{"compound": "Cu3Mn3BAs2", "space_group": "No. 189", "method": "DFT-r2SCAN", "net magnetic moment μ [μB/atom]": 0.00}
{"compound": "Fe2Co2Sr5O11", "space_group": "No. 12", "method": "r²SCAN+U", "net magnetic moment μ [μB/atom]": 0.00}